Compound  Symmetry  System  Theory  Remark  Result  experimental value
Gd2S3-type Y2O3  -  (001) plane strained biaxially by +0.8%  DFT-r2SCAN  -  a 6.025 Å; lattice parameter b 3.343 Å; c lattice constant 12.82 Å; D_calc 5.808 g/cm³; average nearest-neighbor distance 2.273 Å; smallest first-neighbour distance of oxygen 2.240 Å  unstrained Y2O3 (bixbyite, Ia-3): density = 5.04 g/cm³
ordered SnSe0.75Te0.25  -  two-dimensional crystal, biaxially strained in plane by +2.25%  DFT (LDA)  -  ionization potential (IP) 4.90 eV  -
Mn2FeIr2CoAl2  #115  -  PET-OMat-S (machine-learned potential)  -  C44 133.4 GPa; Poisson's ratio (Hill) 0.293; longitudinal acoustic velocity (polycrystalline average) 5.476 km s⁻¹; vt (polycrystal) 2.964 km s⁻¹; Debye temperature from elastic constants 421.5 K  -
Zr4TiC2Se  #187  -  DFT-PBEsol  -  E_form -0.84 eV per atom  -
Co2HfGe2  #139  -  rVV10  -  E_form -0.29 eV per atom  -
BaVAs2O8  #12  under biaxial strain of +1% in the (001) plane, other dimensions fixed  DFT-r2SCAN  -  total magnetic moment per atom 0.08 μ_B/atom  -
Gd4PtHg2Ga  #47  -2.25% strain along [010], no Poisson relaxation  SevenNet-l3i5 (machine-learned potential)  -  elastic strain energy 3.451 meV per atom; uniaxial stress (tension positive) -1.998 GPa  -
Ag2N2C2SO  #6  -  HSE06+BSE  -  binding energy of the lowest zero-momentum exciton 0.848 eV; energy of the lowest optically active exciton 2.751 eV; refractive index at 589 nm including excitonic effects 2.258  -
InGa5Al2P2As6  #42  -  GLLB-SC  -  computed minimum direct energy gap 1.472 eV  -
PuSb  #123  -  DFT (LDA)  -  density of electronic states g(E) within roughly 0.2 eV on either side of the Fermi level 2.589 states/eV per atom; mean Fermi speed 1.255 10⁵ m/s; spin polarisation of the electronic states near the Fermi level 80.27 %; max. atomic spin moment ms 5.339 μB; energy difference ΔE with respect to the Pm-3m phase -34.62 meV per atom  PuSb (NaCl type, Fm-3m): ordered moment = 0.75 μB (for Pu, ferromagnetic phase)
PdSnSe4  #12  initial space group P-1  r2SCAN+rVV10  -  V/N 23.3 Å3/atom  -
LaYbSe2S  #36  -  DFT-PBEsol  4f levels left out  hole effective mass (harmonic mean over directions) 0.502 m₀  -
TaTiRu2  Pmma  +0.5% biaxial strain in the (010) plane  OFR2  -  density of electronic states g(E) within roughly 0.2 eV on either side of the Fermi level 0.621 states/eV per atom  -
Ta8V  I4/mmm  -  DFT (LDA)  -  density of electronic states g(E) within roughly 0.2 eV on either side of the Fermi level 1.372 states/eV per atom  -
NaZrPO5  C2/c  +2.4% biaxial strain in the (001) plane  DD-r2SCANH  -  computed minimum direct energy gap 7.450 eV; median of the energy distribution of optical transitions 13.69 eV  -
VMo2  #164  -  PET-OMat-S (machine-learned potential)  -  E_form -0.11 eV per atom  -